Computed values

Cl solute at the Σ5(210)[001] STGB in bcc W (replacing the least crowded tungsten atom, one solute atom for every 0.90 nm²) was studied in DFT-r2SCAN (remark: this method missed its lab check; the solute relaxes over 1 Å off that site), where its segregation energy relative to a substitutional site in bulk W (negative = favorable segregation) equals -1.96 eV.